Computed values

HSE06 run on BAs in P6_3mc finished: formation energy = -0.10 eV atom⁻¹
r2SCAN+rVV10 run on YbTe in Fm-3m finished: formation energy = -1.84 eV atom⁻¹
r2SCAN+rVV10 run on TaPdBaRbO6 in F-43m finished: formation energy = -2.25 eV atom⁻¹
r2SCAN+rVV10 run on In4Ni in Cmce finished: formation energy = -0.07 eV atom⁻¹
HSE06 run on NbAg2RbS4 in I-42m finished: formation energy = -0.80 eV atom⁻¹
r2SCAN+rVV10 run on Hg3In2As4Se12 in P-42c finished: formation energy = -0.25 eV atom⁻¹
r2SCAN+U run on SnMn2O6 in Pnma finished: formation energy = -1.80 eV atom⁻¹
r²SCAN run on Na6C2O6S in P-1 finished: formation energy = -1.67 eV atom⁻¹
r²SCAN run on Ta2Nb2Ge2C3 in P-3m1 finished: formation energy = -0.49 eV atom⁻¹
r²SCAN run on Cu4YP2 in P4_2/mnm finished: formation energy = -0.60 eV atom⁻¹
r2SCAN+U+rVV10 run on FeSi2O6H in P-1 finished: formation energy = -2.43 eV atom⁻¹
PBE0 run on Ta15RuBa8O48 in P312 finished: formation energy = -3.04 eV atom⁻¹